Simulation summary

Crystal & Case & Theory & Remark & C_Q(²H) [MHz] & Electric field gradient asymmetry parameter \\
\hline
InGaZnO$_{4}$ (amorphous, quench rate = 270 K/ps) & H atom (of a hydroxyl; nearest O at 0.991 and 1.71 Å; its O has Zn at 1.94 Å (which has 4 O), Ga at 2.13 Å (5 O), In at 2.39 Å (6 O)) at interstitial H (charge -1; as a hydroxyl; nearest metals Zn at 2.1 Å, Ga at 2.3 Å, Ga at 2.5 Å, In at 2.9 Å and In at 3.2 Å) & LAK on r²SCAN geometries & such values missed their lab check, which had only other elements; a learned potential made the glass; metals trap two of the electrons, and in HSE06 such forms are almost never as stable as charge +1; includes a lasting rearrangement of the glass & 0.210 & 0.12 \\
amorphous In-Ga-O with In:Ga = 2:1 & H atom (neighbours In at 1.95 Å (which has 5 O), In at 2.14 Å (4 O), In at 2.30 Å (6 O); nearest O at 2.41 and 2.57 Å) at an O vacancy holding two H (charge 0; as two H on metals; the missing O was bonded to 4 In; nearest metals In at 2.1 Å, In at 2.2 Å, In at 2.6 Å, In at 2.6 Å and In at 3.5 Å) & r2SCAN meta-GGA & such values missed their lab check, which had only other elements; a learned potential made the glass; the sign means little, as η is near 1 & 0.030 & 0.97 \\
amorphous phase of In-Ga-Zn-O with 1:1:4 cation stoichiometry & H atom (neighbours Zn at 1.67 Å (which has 3 O), Zn at 1.79 Å (4 O); nearest O at 2.96 and 2.98 Å) at an O vacancy holding two H (charge +2; as one H on metal and a hydroxyl; the missing O was bonded to 4 Zn; nearest metals Zn at 2.0 Å, Zn at 2.3 Å, Zn at 2.3 Å, Zn at 2.3 Å and Zn at 3.5 Å) & r2SCAN meta-GGA & such values missed their lab check, which had only other elements; a learned potential made the glass & 0.046 & 0.62 \\